DFT results

| Compound | Symmetry | Case | Theory | Remark | Result |
|---|---|---|---|---|---|
| orthorhombic Na2InGaSe4 | Amm2 | - | MACE-MPA-0 (machine-learned potential) | - | E_form -0.81 eV atom⁻¹ |
| monoclinic BaCaAl4O8 | Pm | -2.25% (100) biaxial strain | HSE06+BSE | - | electron–hole binding energy of the lowest direct excitonic state 0.826 eV; energy of the lowest optically active exciton 5.483 eV; power reflection coefficient at 589 nm 9.491 %; real part of the complex refractive index at 589 nm 1.891 |
| rhombohedral Sc4IrCu2Zn | R-3m | - | HSE | - | volume 17.5 A^3/atom |
| VSe | P63/mmc | -1% biaxial strain in the (0001) plane | PBEsol+DMFT | not the ground state | largest persistent d-electron local moment in the paramagnet 2.943 μB; maximum equal-time d-shell moment 3.096 μB |